| Crystal | Space group | Functional | ρλ product along the least favorable axis [×10⁻¹⁶ Ω m²] |
|---|---|---|---|
| YScAu | P-62m | r²SCAN | 51.1 |
| HfFeCoSi2 | I-4m2 | r²SCAN | 16.5 |
| YSc2Au4Zn | R-3m | r²SCAN | 23.3 |
| TaV3Mo8 | Cmmm | r²SCAN | 12.6 |